Simulation summary

r2SCAN with HSE06 band edges run on lanthanum zinc palladium oxide La₂ZnPdO₆ (space group P2₁/c, monoclinic), missing palladium atom (V(Pd)), in equilibrium with the host's decomposition products (remark: further charges may be stable) finished: formation energy at the VBM for charge state +2 = 3.36 eV, formation energy at the VBM for charge state 0 = 5.29 eV, formation energy at the VBM for charge state -2 = 8.14 eV, formation energy at the VBM for charge state -4 = 10.93 eV
r2SCAN+U run on lanthanum magnesium manganese oxide La₂MgMnO₆ (space group R3̄, rhombohedral), neutral missing oxygen atom (V(O)), O-rich growth conditions finished: ΔM_tot = 0.0 μB
r2SCAN with HSE06 band edges run on lanthanum zinc aluminum sulfide La₃ZnAlS₇ (space group P6₃, hexagonal), nitrogen-for-sulfur substitution (N(S)), 2b position, fractional coordinates 1/3, 2/3, 0.78 finished: 0–0 transition energy for electron capture starting from charge state 0 = 2.82 eV, lattice reorganization energy λ (e⁻ capture, initial q = 0) = 0.88 eV, average phonon energy for electron capture in charge state 0 = 26 meV, lower-bound estimate of the Huang–Rhys parameter S for electron trapping in charge state 0 = 33.1, classical NMP barrier (e⁻ capture, initial charge state 0) = 1.07 eV, luminescence band maximum for radiative capture of an electron by the defect with charge 0 = 1.94 eV
HSE06 run on wurtzite GaN (space group P63mc), S on N's site next to Sc on Ga's site finished: E_bind for E_F at the VBM (energy released on pairing) = 0.02 eV, E_bind for E_F at midgap (energy released on pairing) = 0.02 eV, E_bind for E_F at the CBM (energy released on pairing) = 0.02 eV, E_bind for neutral defects (energy released on pairing) = 0.02 eV